r2SCAN+rVV10 predicts that the etch step (*GeH)(*Si)2Si(OH) + HCl(g) → (*GeH)(*Si)SiCl(OH) + *SiH (HCl breaking the Si-Si back bond) on Si0.5Ge0.5(100) surface whose Si–Ge dimers bear OH on the Si end and H on the Ge end, on alternate sides of the row (initial Si coordination: O at 1.66, Si at 2.35, Si at 2.37, Ge at 2.47 Å, lateral cell area 1.22 nm²) (remark: one random arrangement of the alloy) has a length of the new Si-Cl bond in the product of 2.08 Å and a length of the new Si-H bond in the product of 1.49 Å.